Calculated properties

compound & system & method & remark & estimated outward kinetic energy of the ejected Ru atom after a recoil of 9.804 eV [eV] & estimated outward kinetic energy of the ejected Ru atom after a recoil of 12.45 eV [eV] \\
\hline
initially bare Ru(0001), then modified (added O: 4.0 per nm²) & recoil ejection of Ru from the surface, kick along the outward normal to the Ru atom, which has 9 Ru-Ru and 1 Ru-O bonds to the surface and lies 1.13 Å below the highest atom, 0.76 nm² cell at 0 K & r2SCAN molecular dynamics & not checked against measurements & 0.49 & 3.21 \\